r2SCAN+rVV10 predicts that the reaction CoCp2 → Co(C5H5)* + C5H5* (dissociative adsorption) on bare Ir(111) surface (slab model with a 1.02 nm² lateral cell) (remark: the saddle covers only a later part of the step; the saddle may be that of another motion) has a Bader charge of the reacting Ir atom at the transition state of 0.08 e and a Bader charge of the reacting Co atom at the transition state of 0.74 e.
r2SCAN with semicore states gives an O atom (bonded to 3 Ga at 1.85 to 2.05 Å) in amorphous oxide of In and Ga in the atomic ratio 1:5 (pristine structure from quench run 3) (remark: such values missed their lab check; a learned potential made the glass) an oxygen-17 quadrupolar coupling C_Q of 4.48 MHz.
r2SCAN ΔSCF on r2SCAN+rVV10 geometries predicts that a surface W atom (bonded to 10 W, and to O and S of the adsorbate; 0.1 Å above the adsorbate-free surface's top heavy atom) beside reacted SOCl2 (split into S (on W), O (on W) and 2 × Cl (on W)) on pristine W(110) (surface concentration Γ = 0.88 nm⁻²) (remark: its lab check passed, but had no case like this; other products may be lower) has a W 4f7/2 core-level binding energy relative to E_F (calibrated against one experimental peak) of 31.68 eV, an E_B(W 4f7/2) − E_B(substrate W 4f7/2) of 0.29 eV, an initial-state contribution to the W 4f7/2 core-level shift relative to the substrate peak of 0.47 eV and a W 4f7/2 final-state shift vs. the substrate line of -0.18 eV.
r2SCAN with HSE06 band edges gives a Cd substitutional on Li (Cd_Li) in rhombohedral lithium niobate [R3c, No. 161] (at the chemical-potential limit giving the lowest formation energy, Δμ(Cd) = 0 eV, Δμ(Li) = -2.25 eV (elemental references)) (remark: not checked against measurements) a formation energy (charge +1, Fermi level at VBM) of -2.98 eV and a defect formation enthalpy with the Fermi energy at midgap of -0.47 eV.
PBEsol ΔSCF on r2SCAN+rVV10 geometries predicts that a C atom (in CHO2; bonded to H and 2 O) of reacted HCOOH (split into CHO2 (on La) and H (on O)) on hydroxylated h-La2O3(0001) with 10.0 OH nm⁻² (surface concentration Γ = 0.83 nm⁻²) (remark: its lab check passed, but had no case like this; one of several forms of this termination; the surface is metastable, as it has a lower form; other products may be lower; a little less sure, as it converged slowly) has a C 1s BE (vs. E_vac of the adsorbate-free surface, one-point calibration to experiment) of 291.88 eV.
LAK on r2SCAN geometries gives Bi-doped diamond (Fd-3m) with [Bi] = 1.4×10²¹ cm⁻³ (0.781 at.% on C sites) (periodic neutral impurities, r2SCAN lattice of the undoped host, spin-orbit coupling neglected) (remark: not checked against measurements) a calculated intrinsic band gap of the host material of 4.749 eV.
a mean-field microkinetic model on RPBE//rev-vdW-DF2 (worse than guessing on published processes) predicts that TiF4/SiH4/H2 thermal ALD of TiSi2 on Si-terminated C49-TiSi2(021) (a < c < b setting) (doses: 10 Pa for 2 s then 100 Pa for 10 s then 100 Pa for 10 s, with 5 s purges) (remark: this model missed its lab check; some by-products' volatility is assumed; no growth of TiSi2; that may be false, as this functional puts deposition too far uphill) has a net Si loading per cycle at T = 100 °C of 0.00 atoms/nm², a net Ti loading per cycle at T = 100 °C of 0.00 atoms/nm², a net Si loading per cycle at T = 200 °C of 0.00 atoms/nm², a net Ti loading per cycle at T = 200 °C of 0.00 atoms/nm², a net Si loading per cycle at T = 300 °C of 0.017 atoms/nm² and a net Ti loading per cycle at T = 300 °C of 0.00 atoms/nm².
HSE06-D3(BJ)//r2SCAN+rVV10 predicts that the etch step F2(g) → 2 F (each on 1 C) (F2 breaking its F-F bond) on bare diamond(100), with symmetric dimers (2×1) (1.01 nm² cell) (remark: its k-points omit Γ, so the gap may be too wide; r2SCAN+rVV10's magnetism here may be an artefact) has a calculated thin-slab energy gap before the reaction step, taking surface states into account of 2.64 eV, a pre-reaction highest occupied energy level of the slab with respect to vacuum of -6.36 eV, a lowest unoccupied level of the slab relative to the vacuum level before reaction of -3.73 eV and a calculated HOMO–LUMO gap of the thin slab with the reaction products adsorbed, including surface states of 2.73 eV.
PBEsol on HSE06 geometries predicts that a C–La defect pair (C_O–La_Hf) in monoclinic hafnia [P21/c, No. 14] (charge -2, spin 1/2, on the O site with 4 Hf at a mean 2.20 Å, about C1 symmetry, nucleus: Hf with 6 O at 2.05 to 2.34 Å and 1 C at 2.15 Å, 2.15 Å from the atom with the most spin) (remark: the isotropic part lacks core polarization) has an isotropic hyperfine coupling constant of ¹⁷⁷Hf of -13.6 MHz and a ¹⁷⁷Hf dipolar HFC A_dip (A∥ = A_iso + 2A_dip) of 1.98 MHz.
harmonic transition-state theory on rev-vdW-DF2 gives the reaction Pt(MeCp)* + O* → Pt* + cyclo[C(CH3)(O)CHCHCHCH]* on Pt(111) (remark: this method missed its lab check on barriers; the saddle is only one stage's, and another may be higher; the barrier may be too low, as DFT didn't follow the whole path; DFT didn't follow the whole path) a log10 of the forward rate constant in s⁻¹ at 200 °C, per site at unit coverages of -3.3, a log10 of the forward rate constant in s⁻¹ at 300 °C, per site at unit coverages of -0.8, a log10 of the forward rate constant in s⁻¹ at 400 °C, per site at unit coverages of 1.0 and a log10 of the reverse rate constant in s⁻¹ at 300 °C, per site at unit coverages of 4.0.
r2SCAN + Landauer transport predicts that O at the Σ5 (210)[001] symmetric tilt grain boundary in fcc Al (interstitial, 1.12 solute atoms per nm²) (remark: this method missed its lab check on pure metals' clean boundaries; may not be converged) has a RA_doped − RA_clean of 0.061 fΩ m², a specific resistance (resistance × area) of 0.498 fΩ m², a mean electron reflectance of 41.3 % and a Landauer–Büttiker conductance per unit area of 0.8289 ×10¹⁵ S/m².
DFT (PBEsol) gives the band of the antisymmetric N-C stretch of CH3 bonded to N (one mode per cell) at the reacting site after the step SiMe3(NMe2) → SiMe3* + NMe2* on bare GaN(10-10) (computational cell 1.0 nm² in area) (remark: not checked against measurements; the product may have lower forms) an IR band intensity per simulation cell (electric field along the surface normal) of 0.0 km/mol.